Simulation summary

| Crystal | Symmetry | Case | Theory | Remark | Formation energy E_f [eV] |
|---|---|---|---|---|---|
| orthorhombic calcium hafnium thorium bromide Ca2HfThBr12 | Pmm2 | neutral V_{Br} (site 8 of 8), relative to the pure elements, supercell of 32 atoms | r2SCAN+rVV10 | doubtful: it includes the strain energy of another functional's geometry | 3.18 |